Simulation summary

LAK on r2SCAN geometries run on amorphous form of InGaZnO4, O atom (bonded to 1 In, 1 Ga and 2 Zn; 2.82 Å from the defect) at an O vacancy holding one H (charge +1; as H on metal; the missing O was bonded to 2 In, 1 Ga and 1 Zn; nearest metals In at 2.0 Å, Zn at 2.1 Å, Ga at 2.2 Å, In at 2.8 Å and Zn at 3.2 Å) (remark: such values missed their lab check; a learned potential made the glass; the sign means little, as η is near 1) finished: quadrupole coupling C_Q of ¹⁷O = -2.48 MHz